| Formula | Symmetry | Functional | Exfoliation energy by the RPA [meV/Å²] |
|---|---|---|---|
| 1T-PtS2 | P-3m1 | the RPA on parting layers (on PBEsol's orbitals, with r2SCAN+D4's spacing and relaxation) | 21.9 |